Computed values

r2SCAN meta-GGA predicts that Ca3Ni4Sn2 (C2/m) has an average Bader volume per Ca atom of 14.7 Å^3, an average Bader volume per Ni atom of 20.3 Å^3 and an average Bader volume per Sn atom of 28.7 Å^3.
r2SCAN meta-GGA gives K2Ba(SO4)2 (R-3m) an average Bader volume per K atom of 18.2 Å^3, an average Bader volume per Ba atom of 23.4 Å^3, an average Bader volume per S atom of 3.5 Å^3 and an average Bader volume per O atom of 15.4 Å^3.
r²SCAN+rVV10 gives Rb3SbSe4 (Pnma) an average Bader volume per Rb atom of 29.8 Å^3, an average Bader volume per Sb atom of 22.3 Å^3 and an average Bader volume per Se atom of 43.1 Å^3.
r²SCAN+rVV10 predicts that CoSCl (C2/m) has an average Bader volume per Co atom of 9.1 Å^3, an average Bader volume per S atom of 21.4 Å^3 and an average Bader volume per Cl atom of 22.0 Å^3.
r2SCAN meta-GGA predicts that La2ZnGa (P4/mmm) has an average Bader volume per La atom of 25.3 Å^3, an average Bader volume per Zn atom of 26.6 Å^3 and an average Bader volume per Ga atom of 29.7 Å^3.
r2SCAN meta-GGA gives strontium pyrotantalate (Fd-3m) an average Bader volume per Sr atom of 16.2 Å^3, an average Bader volume per Ta atom of 9.1 Å^3 and an average Bader volume per O atom of 14.3 Å^3.
r2SCAN meta-GGA predicts that Ni2CuZn (P4/mmm) has an average Bader volume per Ni atom of 11.5 Å^3, an average Bader volume per Cu atom of 11.0 Å^3 and an average Bader volume per Zn atom of 10.8 Å^3.
r2SCAN meta-GGA predicts that Ta6RhIr (Pm-3) has an average Bader volume per Ta atom of 15.3 Å^3, an average Bader volume per Rh atom of 20.7 Å^3 and an average Bader volume per Ir atom of 23.2 Å^3.
r2SCAN meta-GGA predicts that ScZrNi10 (Pmmm) has an average Bader volume per Sc atom of 10.7 Å^3, an average Bader volume per Zr atom of 13.5 Å^3 and an average Bader volume per Ni atom of 12.6 Å^3.
r2SCAN meta-GGA gives Na6Ge2S7 (C2/c) an average Bader volume per Na atom of 10.2 Å^3, an average Bader volume per Ge atom of 12.8 Å^3 and an average Bader volume per S atom of 36.9 Å^3.
r2SCAN meta-GGA gives WNiIr2 (Pmmm) an average Bader volume per W atom of 12.5 Å^3, an average Bader volume per Ni atom of 10.1 Å^3 and an average Bader volume per Ir atom of 16.2 Å^3.
r2SCAN meta-GGA gives Li2HfPd2 (I4/mmm) an average Bader volume per Li atom of 3.8 Å^3, an average Bader volume per Hf atom of 13.5 Å^3 and an average Bader volume per Pd atom of 30.0 Å^3.
r2SCAN meta-GGA gives La3Pt7B2 (R-3m) an average Bader volume per La atom of 19.6 Å^3, an average Bader volume per Pt atom of 19.6 Å^3 and an average Bader volume per B atom of 6.6 Å^3.
r2SCAN meta-GGA predicts that WRuIr2 (Cmcm) has an average Bader volume per W atom of 12.3 Å^3, an average Bader volume per Ru atom of 13.4 Å^3 and an average Bader volume per Ir atom of 15.7 Å^3.
r2SCAN meta-GGA predicts that ScHfRhIr (F-43m) has an average Bader volume per Sc atom of 9.7 Å^3, an average Bader volume per Hf atom of 12.9 Å^3, an average Bader volume per Rh atom of 20.6 Å^3 and an average Bader volume per Ir atom of 24.6 Å^3.
r2SCAN meta-GGA predicts that YMgAgIn (F-43m) has an average Bader volume per Y atom of 16.9 Å^3, an average Bader volume per Mg atom of 7.2 Å^3, an average Bader volume per Ag atom of 30.2 Å^3 and an average Bader volume per In atom of 35.5 Å^3.
r2SCAN meta-GGA gives Zr6MoIr5 (Cmmm) an average Bader volume per Zr atom of 12.8 Å^3, an average Bader volume per Mo atom of 20.0 Å^3 and an average Bader volume per Ir atom of 23.5 Å^3.
r2SCAN meta-GGA gives SrGa2Al4 (Cmmm) an average Bader volume per Sr atom of 19.1 Å^3, an average Bader volume per Ga atom of 27.6 Å^3 and an average Bader volume per Al atom of 16.0 Å^3.
r²SCAN+U+rVV10 predicts that Cs3Fe2Cl9 (P-3m1) has an average Bader volume per Cs atom of 34.0 Å^3, an average Bader volume per Fe atom of 9.6 Å^3 and an average Bader volume per Cl atom of 29.2 Å^3.
r²SCAN+rVV10 gives VOCl3 (Pnma) an average Bader volume per V atom of 8.6 Å^3, an average Bader volume per O atom of 18.5 Å^3 and an average Bader volume per Cl atom of 32.2 Å^3.
r²SCAN+U predicts that Rb2NaTi3F12 (P21/m) has an average Bader volume per Rb atom of 27.3 Å^3, an average Bader volume per Na atom of 8.3 Å^3, an average Bader volume per Ti atom of 8.0 Å^3 and an average Bader volume per F atom of 15.8 Å^3.
r2SCAN meta-GGA predicts that MgNb3Fe8 (R3m) has an average Bader volume per Mg atom of 5.3 Å^3, an average Bader volume per Nb atom of 15.6 Å^3 and an average Bader volume per Fe atom of 13.9 Å^3.
r²SCAN+rVV10 gives SbNS2Cl6 (Immm) an average Bader volume per Sb atom of 12.2 Å^3, an average Bader volume per N atom of 14.4 Å^3, an average Bader volume per S atom of 23.5 Å^3 and an average Bader volume per Cl atom of 29.8 Å^3.
r²SCAN+rVV10 gives PtBi3 (Im-3) an average Bader volume per Pt atom of 24.8 Å^3 and an average Bader volume per Bi atom of 31.3 Å^3.
r2SCAN meta-GGA predicts that LaIrAuAl5 (Imm2) has an average Bader volume per La atom of 22.7 Å^3, an average Bader volume per Ir atom of 39.0 Å^3, an average Bader volume per Au atom of 35.5 Å^3 and an average Bader volume per Al atom of 10.8 Å^3.
r²SCAN+rVV10 predicts that Ba4Pd (C2/c) has an average Bader volume per Ba atom of 55.6 Å^3 and an average Bader volume per Pd atom of 45.0 Å^3.
r2SCAN meta-GGA gives Ni2PdSi (Cmcm) an average Bader volume per Ni atom of 11.3 Å^3, an average Bader volume per Pd atom of 15.9 Å^3 and an average Bader volume per Si atom of 9.7 Å^3.
r²SCAN+U gives dicesium neptunate (I4/mmm) an average Bader volume per Cs atom of 34.2 Å^3, an average Bader volume per Np atom of 14.0 Å^3 and an average Bader volume per O atom of 15.2 Å^3.
r2SCAN meta-GGA predicts that NaBaPaO4 (Imma) has an average Bader volume per Na atom of 8.9 Å^3, an average Bader volume per Ba atom of 29.4 Å^3, an average Bader volume per Pa atom of 16.7 Å^3 and an average Bader volume per O atom of 18.4 Å^3.
r²SCAN+rVV10 predicts that Cs2PbMgI6 (Fm-3m) has an average Bader volume per Cs atom of 44.2 Å^3, an average Bader volume per Pb atom of 25.1 Å^3, an average Bader volume per Mg atom of 6.5 Å^3 and an average Bader volume per I atom of 53.1 Å^3.
r2SCAN meta-GGA predicts that La2ScIn (P21/m) has an average Bader volume per La atom of 31.2 Å^3, an average Bader volume per Sc atom of 20.4 Å^3 and an average Bader volume per In atom of 40.4 Å^3.
r2SCAN meta-GGA predicts that NiPt2Ag (R3m) has an average Bader volume per Ni atom of 10.4 Å^3, an average Bader volume per Pt atom of 16.9 Å^3 and an average Bader volume per Ag atom of 15.0 Å^3.